compound; symmetry; case; theory; remark; result
hexagonal MnNi6Zn; P-6m2; -3.6% strain along the [1-100] axis, no transverse cell relaxation; MACE-MPA-0 (machine-learned potential); -; "energy difference ΔE with respect to the unstrained lattice 13.48 meV/atom; tension-positive uniaxial stress -11.13 GPa"
tetragonal AuIn2Ti3; P4/mmm; (001)-plane biaxial strain: -3%; r²SCAN; doubtful; energy difference ΔE with respect to the unstrained lattice 16.51 meV/atom
beta-MgMoO4; C2/m; -1.5% biaxial strain in the (001) plane; PET-OMAD-S (machine-learned potential); -; "energy difference ΔE with respect to the unstrained lattice 3.230 meV/atom; ⟨σ∥⟩ (tension positive) -2.607 GPa"
wurtzite-derived Mg2N3P; -; [001] axis strained uniaxially by -0.75%; MACE-MPA-0 (machine-learned potential); -; "energy difference ΔE with respect to the unstrained lattice 0.316 meV/atom; tension-positive uniaxial stress -1.212 GPa"
orthorhombic As2K2Sn; Ibam; [010] axis strained uniaxially by +1.6%; CHGNet 0.3.0+D3(BJ) (machine-learned potential); -; "energy difference ΔE with respect to the unstrained lattice 0.317 meV/atom; tension-positive uniaxial stress 0.196 GPa"
tetragonal ordered Ga0.6Al0.4As; I-4m2; (001)-plane biaxial strain: -1%; PET-MAD-S 1.6 (machine-learned potential); -; "energy difference ΔE with respect to the unstrained lattice 1.529 meV/atom; ⟨σ∥⟩ (tension positive) -1.082 GPa"
monoclinic BiO2; C2/c; +3% equibiaxial strain in (100), other strain components zero; HSE; doubtful: two programs disagree under PBEsol; energy difference ΔE with respect to the unstrained lattice 14.81 meV/atom
trigonal CoNi9Pt2; P-3m1; +1% equibiaxial strain in (0001), other strain components zero; EAM (force field); -; "energy difference ΔE with respect to the unstrained lattice 3.216 meV/atom; ⟨σ∥⟩ (tension positive) 4.461 GPa"
trigonal BaSe3Ti; P3m1; +4.5% [0001]/[11-20] shear strain; GGA-PBEsol; -; "energy difference ΔE with respect to the unstrained lattice 4.726 meV/atom; tangential stress 1.285 GPa"
orthorhombic LaOS; Cmce; (010)-plane biaxial strain: -2.4%; PET-OMAD-S (machine-learned potential); -; "energy difference ΔE with respect to the unstrained lattice 8.066 meV/atom; ⟨σ∥⟩ (tension positive) -2.490 GPa"
tetragonal Ga5IrU; P4/mmm; [100] axis strained uniaxially by +1.5%; SevenNet-0 (machine-learned potential); -; "energy difference ΔE with respect to the unstrained lattice 1.262 meV/atom; tension-positive uniaxial stress 1.492 GPa"
rhombohedral Lu6MoO12; R-3; [0001] axis strained uniaxially by -2%; r²SCAN; -; "energy difference ΔE with respect to the unstrained lattice 4.484 meV/atom; tension-positive uniaxial stress -5.125 GPa"
tetragonal ClFNa; I4/mmm; (110)-plane biaxial strain: +0.8%; PET-MAD-S 1.6 (machine-learned potential); -; "energy difference ΔE with respect to the unstrained lattice 0.411 meV/atom; ⟨σ∥⟩ (tension positive) 0.470 GPa"
In2GaAlSb4; Amm2; +1% biaxial strain in the (001) plane; vdW-DF-C09; -; "energy difference ΔE with respect to the unstrained lattice 1.347 meV/atom; ⟨σ∥⟩ (tension positive) 0.636 GPa"
TlSe-type In0.5Ga0.5Se; -; (001)-plane biaxial strain: +3.6%; HSEsol+SOC; -; "energy difference ΔE with respect to the unstrained lattice 11.66 meV/atom; ⟨σ∥⟩ (tension positive) 1.952 GPa"
orthorhombic N3NbTi2; Immm; (010)-plane biaxial strain: -2%; PET-MAD-S 1.6 (machine-learned potential); -; "energy difference ΔE with respect to the unstrained lattice 16.81 meV/atom; ⟨σ∥⟩ (tension positive) -14.30 GPa"